DFT results

PBEsol predicts that ScPb₂TaO₆ (Amm2, #38) has a hole mass (harmonic mean over directions) of 0.568 m_e.

GLLB-SC predicts that cubic double perovskite barium zinc tungstate (-1.2% uniaxial strain parallel to [110]) (remark: doubtful) has a hole mass (harmonic mean over directions) of 0.931 m_e.

LDA predicts that Ge₂SbAsS₅ (P3m1, #156) has a hole mass (harmonic mean over directions) of 1.217 m_e.

PBE gives ordered Sn₀.₅Si₀.₅O₂ (F-43m, #216) (at p = 5 GPa) (remark: doubtful) a hole mass (harmonic mean over directions) of 2.571 m_e.